r2SCAN+rVV10 run on C2H13B11KNO (space group C2/m, monoclinic) finished: K_0 = 16 GPa
r2SCAN meta-GGA run on Y2Pt6Ga (space group C2/m) finished: K_0 = 170 GPa
r2SCAN meta-GGA run on La3BiO6 (space group R-3, rhombohedral) finished: K_0 = 120 GPa
r2SCAN+U run on CaLaAgFeO6 (space group Pc) finished: K_0 = 101 GPa